Calculated properties

Formula, Case, Functional, Remark, ¹⁷O NMR quadrupolar coupling parameter C_Q [MHz], Quadrupolar asymmetry
amorphous InGaZnO4 (cooled at 270 K/ps), "O atom (bonded to 2 In, 1 Ga and 1 Zn; 2.85 Å from the defect) at an O vacancy (charge 0; the missing O was bonded to 2 In and 2 Zn; nearest metals Zn at 1.5 Å, Zn at 1.9 Å, In at 1.9 Å, In at 2.4 Å and Ga at 3.5 Å)", DFT-r2SCAN, such values missed their lab check; a learned potential made the glass, -1.66, 0.56